Within DFT (r2SCAN), rhombohedral PdNi$_6$ (space group No. 166) (on the lattice of FeNi6) is found to have a density of states within about 0.2 eV of the Fermi level of 1.225 states/eV per atom, a spin polarisation near the Fermi level of -76.00 % and a largest spin moment on one atom of 0.779 μB.

Within DFT (r2SCAN), monoclinic Ag$_4$CuIn$_3$ (space group No. 10) is found to have a density of states within about 0.2 eV of the Fermi level of 0.247 states/eV per atom.

Within DFT (LDA), Y4CoCuS2 (space group Amm2) (+1.5% biaxial strain in the (001) plane) is found to have a density of states within about 0.2 eV of the Fermi level of 0.638 states/eV per atom.

Within DFT (r2SCAN), trigonal Rh$_2$Ni (space group No. 164) is found to have a density of states within about 0.2 eV of the Fermi level of 1.350 states/eV per atom, a mean Fermi velocity of 3.831 10⁵ m/s, a spin polarisation near the Fermi level of -11.84 % and a largest spin moment on one atom of 0.860 μB.

Within vdW-DF-cx, hexagonal CaPdP (space group No. 194) is found to have a density of states within about 0.2 eV of the Fermi level of 0.682 states/eV per atom.

orthorhombic TiMoNiAl$_5$ (space group No. 25) was studied in DFT (LDA), where its density of states within about 0.2 eV of the Fermi level equals 0.571 states/eV per atom.

Experimentally, USb (Fm-3m) has an ordered moment of 2.82 μB (for U, antiferromagnetic). Within DFT-PBEsol, rock-salt USb is found to have a density of states within about 0.2 eV of the Fermi level of 3.694 states/eV per atom, a mean Fermi velocity of 0.898 10⁵ m/s, a spin polarisation near the Fermi level of 86.14 % and a largest spin moment on one atom of 2.244 μB.

orthorhombic PdGe (at 2.5 GPa) was studied in DFT-PBEsol, where its density of states within about 0.2 eV of the Fermi level equals 0.236 states/eV per atom.

Within DFT-PBEsol, tetragonal Fe$_4$IrCuGe$_2$ (space group No. 115) is found to have a density of states within about 0.2 eV of the Fermi level of 0.743 states/eV per atom, a spin polarisation near the Fermi level of -58.53 % and a largest spin moment on one atom of 2.367 μB.

Within DFT-PBEsol, monoclinic La$_3$Cu$_2$Sn$_4$ (space group No. 12) (-1% biaxial strain in the (100) plane) is found to have a density of states within about 0.2 eV of the Fermi level of 0.434 states/eV per atom, an energy relative to the unstrained cell of 2.599 meV/atom and a mean in-plane stress, positive in tension of -1.628 GPa.

Within DFT-PBEsol, TaNb3B4 (space group Pm-3m) (+1.6% uniaxial strain along [110], other dimensions held) is found to have a density of states within about 0.2 eV of the Fermi level of 0.219 states/eV per atom, an energy relative to the unstrained cell of 4.289 meV/atom and a uniaxial stress, positive in tension of 7.029 GPa.

monoclinic SnGeC$_4$ (space group No. 8) was studied in DFT (r2SCAN), where its density of states within about 0.2 eV of the Fermi level equals 0.171 states/eV per atom.

trigonal PtSnMoSe$_6$ (space group No. 156) was studied in DFT (LDA), where its density of states within about 0.2 eV of the Fermi level equals 0.220 states/eV per atom.

Within r²SCAN+SOC, Au3Cu3Ga2 (space group Pmmm) is found to have a density of states within about 0.2 eV of the Fermi level of 0.275 states/eV per atom.

Within MS-B86bl, cubic Nb$_6$PdGa (space group No. 200) is found to have a density of states within about 0.2 eV of the Fermi level of 1.478 states/eV per atom.

tetragonal CoB (space group No. 141) (+0.5% biaxial strain in the (001) plane) was studied in hybrid DFT (HSE06), where its density of states within about 0.2 eV of the Fermi level equals 0.262 states/eV per atom, its energy relative to the unstrained cell equals 0.707 meV/atom and its mean in-plane stress, positive in tension equals 3.022 GPa.

Within DFT (LDA), tetragonal FeBr$_4$ (space group No. 121) is found to have a density of states within about 0.2 eV of the Fermi level of 0.842 states/eV per atom, a spin polarisation near the Fermi level of 98.38 % and a largest spin moment on one atom of 3.340 μB.

Within r²SCAN+rVV10, SnGeSe3 (space group P-31m) is found to have a density of states within about 0.2 eV of the Fermi level of 0.406 states/eV per atom, a shear modulus (Hill average) of 14.04 GPa, a Young's modulus (Hill average) of 36.60 GPa, an elastic constant C11 of 76.26 GPa, an elastic constant C12 of 31.46 GPa and an elastic constant C13 of 14.68 GPa.

Within hybrid DFT (HSE06), tetragonal Y$_2$Ni$_3$ZnGe$_4$ (space group No. 115) (at 16 GPa) is found to have a density of states within about 0.2 eV of the Fermi level of 0.239 states/eV per atom.

Within PBEsol+SOC, cubic Y$_3$GaO (space group No. 221) is found to have a density of states within about 0.2 eV of the Fermi level of 0.519 states/eV per atom.

cubic Cu$_2$CoSn (space group No. 216) was studied in DFT (r2SCAN), where its density of states within about 0.2 eV of the Fermi level equals 0.664 states/eV per atom and its mean Fermi velocity equals 4.860 10⁵ m/s.

Within BLYP, orthorhombic W$_2$Mo (space group No. 63) is found to have a density of states within about 0.2 eV of the Fermi level of 0.536 states/eV per atom.

Within DFT (r2SCAN), tetragonal CaSc$_2$Pt$_3$ (space group No. 123) (+3% uniaxial strain along [001], other dimensions held) is found to have a density of states within about 0.2 eV of the Fermi level of 0.517 states/eV per atom, an energy relative to the unstrained cell of 7.570 meV/atom and a uniaxial stress, positive in tension of 4.489 GPa.

Au5In2Sn (space group I4/mmm) was studied in MS-B86bl (remark: doubtful), where its density of states within about 0.2 eV of the Fermi level equals 0.305 states/eV per atom.